Calculated properties

Crystal	System	Method	Remark	Activation free energy at 25 °C (largest rise from the reactants or any earlier minimum) [kJ mol⁻¹]	log10 of the Eyring rate constant per bond (s⁻¹) at 25 °C and 1 M etchant
hydrolysis of Sn(OH)₃–OSn(OH)₃ (a cluster mimicking SnO₂) at the Sn–O bond promoted by NH₃(aq)	1 M etchant, +3 explicit H2O, hydrolytic cleavage	ωB97M-V/SMD//B3LYP-D4	this method missed its lab check; the metal has fewer neighbors than in many solids, so may react far more easily than its film; the metal may hold too few waters; ωB97M-V's barriers on metals are below measured ones; forms with a further bridge, which can be much lower, were left out	41.2	5.6